Calculated properties

| Compound | Symmetry | Method | Result |
|---|---|---|---|
| LaWBO6 | P21 | r²SCAN | Pugh's ductility index (B/G) 2.85; longitudinal acoustic velocity 5.18 km s⁻¹; vt 2.53 km s⁻¹; Debye sound velocity vD 2.84 km s⁻¹; Debye temperature 362 K; lower limit of lattice thermal conductivity 1.0 W m⁻¹ K⁻¹ |
| Cs3AsO4 (cesium arsenate) | No. 62 | r²SCAN | electron effective mass 0.45 mₑ |
| C13H16O4 | P-1 | HSE | calculated minimum direct band gap 3.73 eV; calculated Eg (with SOC) 3.71 eV |
| Pr3Sn | Pm-3m | r²SCAN | shear modulus G 24.7 GPa; Young modulus 63.2 GPa; transverse contraction ratio 0.28; D_calc 7.23 g/cm^3; bulk modulus B 47.4 GPa; universal elastic anisotropy index 0.37 |